DFT-r2SCAN run on Y2SiGeO7 in Cm, No. 8 finished: calculated band gap = 5.13 eV
PET-OMat-S (machine-learned potential) run on WZrCB in R3m, No. 160, neutral zirconium monovacancy, 28-atom cell, from the pure elements finished: E_f = 5.74 eV
MACE-MPA-0 (machine-learned potential) run on Ga3AsSb2 in Pm, No. 6, germanium-on-gallium substitution (site 3 of 6), 1 in 12 finished: substitution energy = 0.75 eV
DFT-PBEsol run on Si4GeC3 in P-43m, No. 215 finished: G_Hill = 104.3 GPa, polycrystalline Young's modulus (Hill) = 257.9 GPa, mixing enthalpy with respect to F-43m SiGe and F-43m SiC = 397.2 meV atom⁻¹, νH = 0.236, Vickers hardness predicted by an empirical model = 15.75 GPa, longitudinal sound velocity vl (polycrystalline) = 9.140 km s⁻¹
DFT-PBEsol run on zinc-blende ZnSe in F-43m, neutral Li interstitial, 32-atom cell, Se-rich finished: E_f = 0.63 eV
DFT-PBE run on orthorhombic Mo2C(010) surface, 12.0 Å film (remark: doubtful: it includes the strain energy of another functional's geometry) finished: E_surf = 3.13 J/m²
SevenNet-0+D3(BJ) (machine-learned potential) run on cubic PtK2Br6(111) surface in Fm-3m, No. 225, 18.3 Å film finished: E_surf = 0.18 J/m²
PW91 run on LuCaNa3Se4 in P-43m, No. 215, neutral sodium antisite on the calcium site, 36-atom cell, from the pure elements (remark: doubtful: it includes the strain energy of another functional's geometry) finished: E_f = 2.03 eV
DFT-PBEsol run on ordered Sn0.25Si0.75C in P3m1, No. 156, neutral tin antisite on the silicon site (site 1 of 3), 32-atom cell finished: average displacement of first-nearest-neighbor atoms away from the defect site = 0.173 angstrom, displacement d_max of the most displaced host atom = 0.197 angstrom
DFT-PBEsol run on Al2MgSi2, slab cut parallel to the (11-20) plane, about 8 Å thick (on the ordered crystal's own axes), with Sn for the outermost Al finished: average nearest-neighbour interatomic distance = 2.601 angstrom, vertical distance between the top and bottom atoms = 6.799 angstrom, shortest interatomic distance between a substituted site and the remainder of the film = 2.701 angstrom
DFT-r2SCAN run on Li2BaGeS4(100) surface in I-42m, No. 121, 16.7 Å film finished: E_surf = 0.50 J/m²
DFT-r2SCAN run on TaNbO5 in C2/m finished: calculated band gap = 2.28 eV
DFT-PBE run on WTaSi4(010) surface in Cmmm, No. 65, 11.9 Å film finished: workfunction = 4.25 eV
PW91 run on φ-In2Ag(101) surface in I4/mcm, No. 140, 6.6 Å film finished: DOS near EF (about ±0.2 eV) = 0.493 states/eV per atom
PW91 run on hexagonal diamond Si(11-20) surface in P6_3/mmc, No. 194, 3.8 Å film, hydrogen-capped finished: conduction band minimum below the vacuum level = 2.57 eV
PBE+D3(BJ) run on ordered In0.5Al0.5N(11-20) surface in P3m1, No. 156, 9.9 Å film finished: ionization potential = 5.28 eV